Simulation summary

rev-vdW-DF2 predicts that CH3 adsorbed on Al-terminated RuAl(100) precovered with 5.6 CH3 per nm² (1.07 nm² cell) (remark: the layer rearranges into a higher form than its reference, and a lower one may exist) has a shortest C–Al bond length between adsorbate and surface of 2.00 Å and an internal C-H bond length of the adsorbate of 1.10 Å.